{"formula": "La5YAu4Li2", "sg": "No. 107", "xc": "LDA", "remark": "doubtful: it includes the strain energy of another functional's geometry", "formation energy from the elements [eV atom⁻¹]": -0.45}
{"formula": "La3Y3Li3Mg2Al", "sg": "No. 44", "case": "same cell size and shape as La3Y3Zn3Mg2Al", "xc": "r2SCAN", "calculated bandgap [eV]": 0.00}